| crystal | system | functional | remark | result |
|---|---|---|---|---|
| (100)-oriented freestanding β-Ga2O3 (C2/m) film 6 cation layers thick | indexed on a 12.2 × 3.0 × 5.8 Å cell, 2×1 supercell, clean, 1 In substituting for Ga per 35 Å² cell in the outermost cation layer | LDA on r2SCAN+rVV10 geometries | not checked against measurements | solution energy (taking up bixbyite In2O3 and giving off β-Ga2O3) -0.101 eV per In; doping-induced change in the vacuum level difference (dopant-side surface minus opposite surface) -0.25 eV |
| freestanding (101)-oriented tetragonal Hf0.5Zr0.5O2 (P42/nmc) thin film with a thickness of 6 cation layers | Miller indices for a 3.6 × 3.6 × 5.2 Å cell, alternate Hf and Zr planes, bare, 2 In_Hf and 1 V_O per 45 Å² of cell area, dopants placed mid-slab | LDA on r2SCAN+rVV10 geometries | not checked against measurements; the doped film is only metastable; includes a rearrangement of a face | doping energy per In atom, bixbyite In2O3 source and m-HfO2 sink 0.664 eV per In; size of the change in the vacuum-level discontinuity caused by doping 0.30 eV |